DFT results

r²SCAN+rVV10 run on C6H4Cl2N2Ni in Pnma finished: theoretical electronic band gap = 2.40 eV